At the LAK + Boltzmann transport level, the clean, atomically smooth (211) surface of body-centered cubic molybdenum (single primitive cell in the surface plane, no lateral supercell) (remark: the same calculation in r2SCAN missed its lab check) shows a diffuseness 1 - p of electron scattering (share of drift momentum lost, 0 if specular) of 0.355, an added resistivity times thickness per surface of a thick film (averaged over current directions) of 4.21 μΩ cm nm, an added resistivity times thickness per surface of a thick film (current along [1-1-1]) of 3.52 μΩ cm nm, an added resistivity times thickness per surface of a thick film (current along [01-1]) of 4.91 μΩ cm nm, a diffuseness 1 - p of electron scattering (share of drift momentum lost, 0 if specular) (before relaxation) of 0.393 and an added resistivity times thickness per surface of a thick film (if it were fully diffuse) of 11.86 μΩ cm nm.
At the LAK + Boltzmann transport level, hcp Ru(0001) roughened by a two-layer-high mound of about one monolayer of its own atoms (slab cell with in-plane area A = 101 Å^2) (remark: the same calculation in r2SCAN missed its lab check) shows a diffuseness 1 - p of electron scattering (share of drift momentum lost, 0 if specular) of 0.836 and an added resistivity times thickness per surface of a thick film of 6.00 μΩ cm nm.
At the LAK + Boltzmann transport level, RuAl(110) surface (CsCl prototype) with one ruthenium adatom per simulation cell (slab cell with in-plane area A = 101 Å^2) (remark: the same calculation in r2SCAN missed its lab check on pure metals) shows a diffuseness 1 - p of electron scattering (share of drift momentum lost, 0 if specular) of 0.658, an added resistivity times thickness per surface of a thick film (averaged over current directions) of 7.21 μΩ cm nm, an added resistivity times thickness per surface of a thick film (current along [001]) of 3.61 μΩ cm nm, an added resistivity times thickness per surface of a thick film (current along [1-10]) of 10.81 μΩ cm nm, a diffuse-scattering cross-section per defect of 25.2 Å² and a rise in resistivity times thickness over the clean surface's, scaled to one defect per nm² of 2.76 μΩ cm nm.
At the r²SCAN + Boltzmann transport level, CsCl-type NiAl(110) with one adsorbed F atom per cell (93 Å² surface cell) (remark: this method missed its lab check on pure metals) shows a diffuseness 1 - p of electron scattering (share of drift momentum lost, 0 if specular) of 0.259, an added resistivity times thickness per surface of a thick film (averaged over current directions) of 3.59 μΩ cm nm, an added resistivity times thickness per surface of a thick film (current along [001]) of 2.86 μΩ cm nm, an added resistivity times thickness per surface of a thick film (current along [1-10]) of 4.31 μΩ cm nm, a diffuse-scattering cross-section per defect of 5.1 Å² and a rise in resistivity times thickness over the clean surface's, scaled to one defect per nm² of 0.70 μΩ cm nm.
According to LAK + Boltzmann transport, bcc W(100) with an ordered adlayer of one H atom per primitive surface cell (single primitive cell in the surface plane, no lateral supercell) (remark: the same calculation in r2SCAN missed its lab check; the bare face reconstructs in a wider cell; the layer's order was imposed; the layer has no moiré or disorder to scatter from) has a diffuseness 1 - p of electron scattering (share of drift momentum lost, 0 if specular) of 0.736 and an added resistivity times thickness per surface of a thick film of 16.87 μΩ cm nm.
At the r²SCAN + Boltzmann transport level, clean, atomically flat fcc Rh(211) (single primitive cell in the surface plane, no lateral supercell) (remark: this method missed its lab check) shows a diffuseness 1 - p of electron scattering (share of drift momentum lost, 0 if specular) of 0.803, an added resistivity times thickness per surface of a thick film (averaged over current directions) of 4.73 μΩ cm nm, an added resistivity times thickness per surface of a thick film (current along [01-1]) of 3.98 μΩ cm nm, an added resistivity times thickness per surface of a thick film (current along [1-1-1]) of 5.48 μΩ cm nm, a diffuseness 1 - p of electron scattering (share of drift momentum lost, 0 if specular) (before relaxation) of 0.786 and an added resistivity times thickness per surface of a thick film (if it were fully diffuse) of 5.89 μΩ cm nm.
According to PBEsol + spin-orbit coupling + Boltzmann transport, D022 Al3Hf(112) with 16.4 O atoms per nm², deposited at random and annealed (averaged over 2 configurations, surface cell area 116 Å²) (remark: the same calculation in r2SCAN missed its lab check on pure metals) has a diffuseness 1 - p of electron scattering (share of drift momentum lost, 0 if specular) of 0.870, an added resistivity times thickness per surface of a thick film (averaged over current directions) of 23.26 μΩ cm nm, an added resistivity times thickness per surface of a thick film (current along [11-1]) of 26.91 μΩ cm nm and an added resistivity times thickness per surface of a thick film (current along [1-10]) of 19.63 μΩ cm nm.
According to r²SCAN + Boltzmann transport, fcc Cu(111) with 12.4 O atoms per nm², deposited at random and annealed (mean of 2 samples, 89 Å² surface cell) (remark: this method missed its lab check; some of the deposited atoms didn't stay) has a diffuseness 1 - p of electron scattering (share of drift momentum lost, 0 if specular) of 0.741 and an added resistivity times thickness per surface of a thick film of 8.64 μΩ cm nm.
At the PBEsol + spin-orbit coupling + Boltzmann transport level, fcc Ir(111) with one adsorbed Al atom per cell (102 Å² surface cell) (remark: the same calculation in r2SCAN missed its lab check) shows a diffuseness 1 - p of electron scattering (share of drift momentum lost, 0 if specular) of 0.645, an added resistivity times thickness per surface of a thick film of 4.02 μΩ cm nm, a diffuse-scattering cross-section per defect of 15.4 Å² and a rise in resistivity times thickness over the clean surface's, scaled to one defect per nm² of 0.96 μΩ cm nm.
At the r²SCAN + Boltzmann transport level, Al-terminated θ-CuAl2(110) with a flat, clean surface (cut with its top layer 1.35 Å above the next (Al) layer, termination variant 1, 163 Å² surface cell) (remark: this method missed its lab check on pure metals) shows a diffuseness 1 - p of electron scattering (share of drift momentum lost, 0 if specular) of 0.386, an added resistivity times thickness per surface of a thick film (averaged over current directions) of 5.06 μΩ cm nm, an added resistivity times thickness per surface of a thick film (current along [001]) of 4.09 μΩ cm nm, an added resistivity times thickness per surface of a thick film (current along [1-10]) of 6.04 μΩ cm nm, a diffuseness 1 - p of electron scattering (share of drift momentum lost, 0 if specular) (before relaxation) of 0.425 and an added resistivity times thickness per surface of a thick film (if it were fully diffuse) of 13.10 μΩ cm nm.